Simulation summary

[ωB97X-D3(BJ)] an intermediate of the gas-phase ligand exchange ReCl5 + AlH3 → ReHCl4 + AlH2Cl, triplet, with both the old and the new bonds, off the path: rhenium–chlorine distance for the bond that the reaction cleaves = 2.48 Å, Mayer bond index of the Re-Cl bond that the reaction cleaves = 0.51, aluminum–hydrogen distance for the bond that the reaction cleaves = 1.79 Å, Mayer bond index of the Al-H bond that the reaction cleaves = 0.32, separation of the rhenium and hydrogen atoms between which the reaction forms a bond = 1.77 Å, MBO of the Re–H bond that forms in the reaction = 0.56